1. Ca$_8$RhAu$_2$ in C2/m, monoclinic, Mössbauer hyperfine parameters of 197Au: r²SCAN quadrupole splitting ΔE$_Q$ of Au 0.86 mm/s, principal component of the electric field gradient at the gold site 7.43 ×10²¹ V/m², η$_Q$(Au) 0.77
2. corundum (Al$_2$O$_3$), substitutional vanadium on the aluminum site, growth conditions most conducive to defect formation: r²SCAN with HSE06 band edges E$_{form}$ at the VBM (q = +2) -4.56 eV, E$_{form}$ at the VBM (q = +1) -2.58 eV, E$_{form}$ at the VBM (q = 0) 0.56 eV, E$_{form}$ at the VBM (q = -1) 5.83 eV
3. Cu$_2$GaAlSe$_2$S$_2$ in C2, monoclinic: r²SCAN rms vibrational amplitude of Cu in the a direction at 298 K 0.124 angstrom, square root of the b-axis mean-square displacement of Cu at 298 K 0.123 angstrom, square root of the c-axis mean-square displacement (MSD) of Cu at 298 K 0.120 angstrom, rms vibrational amplitude of Ga in the a direction at 298 K 0.093 angstrom, square root of the b-axis mean-square displacement of Ga at 298 K 0.092 angstrom, square root of the c-axis mean-square displacement (MSD) of Ga at 298 K 0.094 angstrom
4. amorphous Al0.9Si0.1O1.55 on GaN: r²SCAN (remark: a learned potential made the glass) ρ (insulator) 2.859 g cm⁻³, gate dielectric optical permittivity ε$_{opt}$ 2.587
5. Ba$_2$HgTe$_2$F$_2$ in P$\bar{4}$m2, tetragonal: r²SCAN+rVV10 principal component of the electric field gradient at the mercury site -2.05 ×10²¹ V/m², η$_Q$(Hg) 0.00
6. Ba$_7$Ir(BO$_3$)$_6$ in R$\bar{3}$, rhombohedral, Mössbauer hyperfine parameters of 193Ir: r²SCAN quadrupole splitting ΔE$_Q$ of Ir -5.32 mm/s, principal component of the electric field gradient at the iridium site -32.6 ×10²¹ V/m², η$_Q$(Ir) 0.59
7. NbCrGe in P$\bar{6}$2m, hexagonal: r²SCAN+SOC μ$_{orb}$ of Nb (spins ∥ c) -0.004 Bohr magnetons, μ$_{orb}$ of Cr (spins ∥ c) -0.012 Bohr magnetons, orbital moment of Cr for a-axis magnetisation -0.009 Bohr magnetons
8. Zr$_3$Ir in Cmcm, orthorhombic, Mössbauer hyperfine parameters of 193Ir: r²SCAN quadrupole splitting ΔE$_Q$ of Ir 5.54 mm/s, principal component of the electric field gradient at the iridium site 35.9 ×10²¹ V/m², η$_Q$(Ir) 0.08